single V adatom supported on a MoSe₂ monolayer sheet | r2SCAN+rVV10 | distance to the nearest Se atom (at its lowest site): 2.41 Å | height above the clean surface's outermost atom (at its lowest site): 1.38 Å | Bader charge (at its lowest site): 0.92 e | magnitude of its Hirshfeld spin moment (at its lowest site): 3.25 μB
single Pb atom adsorbed on monolayer 1T-PtSe₂ | r2SCAN+rVV10 (remark: may depend on the cell and k-mesh) | distance to the nearest Se atom (at the easiest hop's saddle): 2.80 Å | height above the clean surface's outermost atom (at the easiest hop's saddle): 2.12 Å | Bader charge (at the easiest hop's saddle): 0.63 e | magnitude of its Hirshfeld spin moment (at the easiest hop's saddle): 0.37 μB